At the r²SCAN level, Zr6ZnPb2 in P-62m shows an ω_log of 12.8 meV, a r2SCAN London penetration depth λL in the clean limit of 87 nm, a coherence length ξ of the defect-free superconductor calculated with the r2SCAN functional of 266 nm, a spread of SC gap Δ(k) over the FS, r2SCAN of 47 % and a λ⟨ω²⟩ (r2SCAN) of 120 meV². At the GGA-PBEsol level, Ti4CN3 in Pm-3m shows an ω_log of 38.6 meV, an intrinsic London penetration depth of 37 nm, an intrinsic coherence length ξ0 of 165 nm, a Fermi-surface variation of the superconducting energy gap Δ of 54 % and a λ⟨ω²⟩ of 1160 meV². At the r²SCAN level, Hf3Nb2B6 in Cmmm shows an ω_log of 32.0 meV and a λ⟨ω²⟩ (r2SCAN) of 636 meV². According to GGA-PBEsol, Sc2TiN3 in I4/mmm has an ω_log of 37.9 meV, an intrinsic London penetration depth of 45 nm, an intrinsic coherence length ξ0 of 1118 nm, a Fermi-surface variation of the superconducting energy gap Δ of 315 % and a λ⟨ω²⟩ of 833 meV². At the GGA-PBEsol level, Ti10Ga3Sb3 in Fmm2 shows an ω_log of 18.6 meV, an intrinsic London penetration depth of 110 nm, an intrinsic coherence length ξ0 of 1699 nm and a λ⟨ω²⟩ of 176 meV². At the GGA-PBEsol level, Ti2Zn3Al3 in Pmmm shows an ω_log of 25.7 meV and a λ⟨ω²⟩ of 137 meV². At the GGA-PBEsol level, Mg2TiIn4 in Cmmm shows an ω_log of 10.9 meV, an intrinsic London penetration depth of 48 nm, an intrinsic coherence length ξ0 of 357 nm, a Fermi-surface variation of the superconducting energy gap Δ of 55 % and a λ⟨ω²⟩ of 123 meV². According to GGA-PBEsol, NbRh7 in Fm-3m has an ω_log of 20.9 meV, an intrinsic London penetration depth of 36 nm, an intrinsic coherence length ξ0 of 1045 nm and a λ⟨ω²⟩ of 191 meV².